DFT results

Formula  Space group  Case  Functional  Result
monoclinic ordered Mg0.2Zn0.8Se  #8  -  PBEsol  lattice parameter along the a axis 6.951 Å; b-axis length 4.022 Å; unit cell dimension c 16.62 Å; density 4.913 g/cm^3; nearest-neighbor distance averaged over all atoms 2.446 Å; mean Mg–neighbor distance (4 nearest neighbors) 2.527 Å
orthorhombic ordered W0.5Mo0.5C  #25  Va_W^× defect, supercell of 32 atoms  PBEsol  mean radial displacement of the defect's first coordination shell (positive outward) 0.101 Å; maximum host-atom displacement Δr_max 0.106 Å
orthorhombic YScAl2O6  #44  -  SevenNet-l3i5 (machine-learned potential)  volume 10.1 Å³/atom
rhombohedral YAl2In2N5  #160  Va_N^× defect (next to 6 In), supercell of 40 atoms  LDA  mean radial displacement of the defect's first coordination shell (positive outward) -0.004 Å; maximum host-atom displacement Δr_max 0.026 Å